Calculated properties

formula	system	theory	remark	result
pristine Cu(111)	reaction Co(CO)3(NO) → O* + C3CoNO3*, 0.88 nm² supercell, gas pressure 10 Pa	transition-state theory on rev-vdW-DF2//r²SCAN+rVV10	this method missed its lab check on sticking probabilities	log10 of the rate constant of the reaction from the adsorbed state in s⁻¹ (250 °C) 6.1; log10 of the reverse rate constant in s⁻¹ (250 °C) -0.5; log10 of the forward rate per site in s⁻¹, ignoring the reverse reaction (250 °C) -3.6
pristine Ru(0001)	reaction [C3H3N2]* + Ru(tmm)(CO)3 → [C3H3N2]Ru(tmm)(CO)2* + CO (Ru(tmm)(CO)3 = tricarbonyl(trimethylenemethane)ruthenium) at a full inhibitor layer of imidazole (bound by imidazole → C3H3N2* + ½ H2; 4.4 per nm²), in-plane cell area 1.57 nm²	rev-vdW-DF2//r²SCAN+rVV10	not checked against measurements; the separated products may be too high	reaction energy (from the separated reactants to the separated products) 0.47 eV
a-Al2O3 (7.2 OH/nm²)	reaction [C2H3O2]* + MoO2(acac)2 → acac* + [C2H3O2]MoO2(acac)* (MoO2(acac)2 = bis(acetylacetonato)dioxomolybdenum) at a full inhibitor layer of acetic acid (bound by AcOH + OH* → C2H3O2* + H2O; 5.4 per nm²), in-plane cell area 1.11 nm²	HSE06-D3(BJ)//r²SCAN+rVV10	not checked against measurements; a higher saddle may lie on the way; from a constrained structure, not a true saddle; one patch of a glass that a learned potential made; the reference layer relaxed to a lower form; the slab has a lower form	transition-state energy (relative to the separated reactants) 2.35 eV
amorphous HfO2 surface with 6.7 F atoms per nm²	HfCl4 adsorbed on a full inhibitor layer of aniline (bound by aniline → aniline*; 3.3 per nm²), 1.19 nm² supercell, gas pressure 10 Pa	transition-state theory on ωB97M-V//r²SCAN+rVV10	not checked against measurements; one patch of a glass that a learned potential made; the slab has a lower form; with estimated vibrations	log10 of the equilibrium fractional coverage by the intact molecule, ignoring reactions (250 °C) -7.4
pristine W(110)	reaction Hf(NMe2)4 → C8H23HfN4* + H* (by C-H scission; Hf(NMe2)4 = tetrakis(dimethylamido)hafnium) at a full inhibitor layer of phenylphosphonic acid (bound by PhPO3H2 → PC6H6O3* + ½ H2; 2.0 per nm²), in-plane cell area 1.48 nm²	r²SCAN+rVV10	not checked against measurements; other bonds change too	reaction energy (from the separated reactants to the adsorbed products) -1.85 eV
α-cristobalite SiO2(101) with 4.9 Cl per nm²	reaction Cl* + Hf(MeCp)2Me(OMe) → Me* + Hf(MeCp)2Cl(OMe) (Hf(MeCp)2Me(OMe) = methoxo(methyl)bis(methylcyclopentadienyl)hafnium), 1.63 nm² cell	ωB97M-V//r²SCAN+rVV10	r2SCAN+rVV10 missed its lab check on barriers; a higher saddle may lie on the way	activation barrier (from the adsorbed state) 1.13 eV; transition-state energy (relative to the separated reactants) 0.38 eV
bare TiN(100)	Mo(CO)6 adsorbed on a full inhibitor layer of butanal (bound by butanal → C4H7O* + ½ H2; 5.6 per nm²), less one molecule per cell,, 1.78 nm² cell	transition-state theory on optB88-vdW//r²SCAN+rVV10	not checked against measurements; with estimated vibrations	Arrhenius activation energy of molecular desorption (250 °C) 0.55 eV; log10 of the rate constant of molecular desorption in s⁻¹ (150 °C) 9.8; log10 of the rate constant of molecular desorption in s⁻¹ (250 °C) 11.1; log10 of the rate constant of molecular desorption in s⁻¹ (350 °C) 11.9
amorphous Si3N4 with 4.3 NH2 and 4.3 NH per nm²	reaction N-H* + Ir(MeCp)(chd) → N-Ir(chd)* + MeCpH (Ir(MeCp)(chd) = (1,3-cyclohexadiene)(methylcyclopentadienyl)iridium), 1.16 nm² cell	HSE06-D3(BJ)//r²SCAN+rVV10	r2SCAN+rVV10 missed its lab check on barriers; a higher saddle may lie on the way; its edge-sharing tetrahedra may be unusually reactive; one patch of a glass that a learned potential made; the slab has a lower form	activation barrier (from the adsorbed state) 1.99 eV; transition-state energy (relative to the separated reactants) 0.92 eV